{"compound": "monoclinic ZrO₂", "space_group": "No. 14", "system": "hydrogen interstitial next to zirconium-site yttrium, charge +1, spin 1/2, about C1 symmetry, nucleus: Zr with 7 O at 2.08 to 2.19 Å, 2.08 Å from the atom with the most spin", "method": "PBEsol on HSE06 geometries", "remark": "a lower, rearranged state exists", "⁹¹Zr quadrupole coupling constant C_Q [MHz]": -31.8, "atomic spin population (Voronoi partitioning) [electrons]": -0.013}
{"compound": "ordered Hf₀.₅Zr₀.₅O₂", "space_group": "No. 7", "system": "zirconium-site lanthanum next to hafnium-site lanthanum, polar orthorhombic phase, Hf and Zr in alternate (001) planes, charge -1, spin 1/2, about C1 symmetry, nucleus: Zr with 7 O at 2.03 to 2.26 Å, 2.26 Å from the atom with the most spin", "method": "DFT-HSE06", "remark": "this charge is never the stable one; the defect's images may have set the spin's place", "⁹¹Zr quadrupole coupling constant C_Q [MHz]": -34.7, "EFG asymmetry (V_xx − V_yy)/V_zz": 0.38, "atomic spin population (Voronoi partitioning) [electrons]": -0.004, "s-projected spin magnetization within the atom's PAW sphere [electrons]": -0.001, "N_d↑ − N_d↓ in the atom's PAW sphere [electrons]": -0.004}